According to RPBE on r2SCAN+rVV10 geometries, a shorted capacitor of polar (Pca21) Hf0.5Zr0.5O2 (001) between Mo(110) electrodes (8 cation planes thick, ordered alloy, bcc Mo strained to fit the film, abrupt single-domain model, polarization counted from cubic fluorite, with W in place of the metal of the electrode's first plane at its top interface) (remark: not checked against measurements) has a Δ[(φn,top + φn,bottom)/2] between polarization states (up − down) of 0.21 eV and an energy difference between the two polarisation directions (upward minus downward) of -0.23 J/m².
At the TASK on r2SCAN+rVV10 geometries level, an MFM capacitor at V = 0 (film: Pca21 ZrO2 (001), both electrodes: TiN (111) with Ti termination) (8 cation planes thick, rock-salt TiN strained to fit the film, abrupt single-domain model, polarization counted from cubic fluorite, with 1/2 O added and 1/2 H added for each outermost cation at its top interface) (remark: not checked against measurements; a band edge is near the Fermi level in r2SCAN+rVV10, so carriers may spill into the film; electrons in the film probably pin an interface's barrier) shows a Δ[(φn,top + φn,bottom)/2] between polarization states (up − down) of 0.38 eV.
At the TASK on r2SCAN+rVV10 geometries level, a shorted capacitor of polar (Pca21) Hf0.5Zr0.5O2 (001) between N-ended TiN(111) electrodes (8 cation planes thick, ordered alloy, rock-salt TiN strained to fit the film, abrupt single-domain model, polarization counted from cubic fluorite, with 1 O removed for each outermost cation at its top interface) (remark: not checked against measurements; an electrode reconstructed) shows a Δ[(φn,top + φn,bottom)/2] between polarization states (up − down) of -2.54 eV.
At the TASK on r2SCAN+rVV10 geometries level, a T-phase (P4mm) PbTiO3 (001) layer between two grounded Ir (001) contacts (16-cation-plane film, TiO2-terminated at the bottom and PbO-terminated at the top, Ir (fcc) strained to the film in-plane lattice, sharp interfaces, single domain) (remark: not checked against measurements; carriers spilled into the film in r2SCAN+rVV10, so barriers and fields reflect a pinned band edge, not the interface) shows a Δ[(φn,top + φn,bottom)/2] between polarization states (up − down) of 0.86 eV.